HSE12s gives Ca2Ag3 (Immm) a density of states within about 0.2 eV of the Fermi level of 0.433 states/eV per atom.